Simulation summary

| crystal | symmetry | method | result |
|---|---|---|---|
| Cs4Rb2BiSb (cesium rubidium bismuth antimonide) | P-6m2, no. 187 | r2SCAN+rVV10 | electron effective mass in the ab plane 0.20 m_e; me* along c 0.17 m_e |
| intermetallic Hf6CuBi2 | P-62m, no. 189 | r²SCAN | unscreened Drude ħω_p 2.96 eV; minimum Drude plasma frequency over polarization directions 1.67 eV; lowest plasmon frequency 17.55 eV; solar absorptance αs (opaque) 48 %; T_vis of a 10 nm film 25 %; spectral width of the hyperbolic regime 0.00 eV |